1. orthorhombic Hf2TaSn (Ama2): mBEEF formation energy -0.18 eV atom⁻¹
2. rhombohedral CuBiS2 (R-3m): r2SCAN formation energy -0.28 eV atom⁻¹ [observed: CuBiS2 (Pnma): formation enthalpy = -138.2 kJ/mol (298 K, EMF)]
3. tetragonal Y2NiN2 (I4/mmm): PBEsol formation energy -1.43 eV atom⁻¹
4. rhombohedral CGe2Si2 (R3m): r2SCAN formation energy 0.40 eV atom⁻¹
5. cubic Sn3As4 (P-43m): PBEsol formation energy -0.02 eV atom⁻¹
6. orthorhombic Co2NiCu3Zn3Al3 (Cmm2): PBEsol formation energy -0.27 eV atom⁻¹
7. trigonal NbZr2SiC4 (P3m1): HSE06 formation energy -0.08 eV atom⁻¹
8. hexagonal Mg3HgO4 (P-6m2): RPA@r2SCAN formation energy -2.17 eV atom⁻¹
9. VAg4 (C2/m): LDA (remark: doubtful: it includes the strain energy of another functional's geometry) formation energy 0.28 eV atom⁻¹
10. hexagonal TaReSi (P-62m): BEEF-vdW formation energy -0.47 eV atom⁻¹
11. tetragonal Mg6CdO7 (I4/mmm): PBEsol formation energy -2.51 eV atom⁻¹
12. trigonal Co2Al2Si (P-3m1): LDA formation energy -0.65 eV atom⁻¹
13. PdCd (Pnma): SevenNet-0 (machine-learned potential) formation energy -0.39 eV atom⁻¹
14. YRh3Al2 (P6/mmm): BEEF-vdW formation energy -0.88 eV atom⁻¹
15. tetragonal Pd5Ge7 (I4mm): SevenNet-l3i5 (machine-learned potential) formation energy -0.33 eV atom⁻¹
16. Tl2PbCl4 (C2/m): HSE06 formation energy -1.14 eV atom⁻¹
17. tetragonal TiVPd8 (P4/m): HSE06 formation energy -0.50 eV atom⁻¹
18. orthorhombic YGaBAs3 (C2221): PBEsol formation energy -0.10 eV atom⁻¹
19. monoclinic NiCu2Sn4 (C2/m): OFR2 (remark: doubtful: it includes the strain energy of another functional's geometry) formation energy -0.06 eV atom⁻¹
20. orthorhombic Y3SbTe2 (Immm): r2SCAN+D3(BJ) formation energy -1.57 eV atom⁻¹
21. orthorhombic InSBr (indium sulfide bromide) (Pmn21): BEEF-vdW formation energy -0.79 eV atom⁻¹
22. trigonal ScZrSnC (P-3m1): PET-OMat-S (machine-learned potential) formation energy -0.78 eV atom⁻¹
23. triclinic CsSiSe3 (P-1): PBEsol formation energy -0.75 eV atom⁻¹
24. tetragonal In4AuCu (I422): HSE06 formation energy -0.12 eV atom⁻¹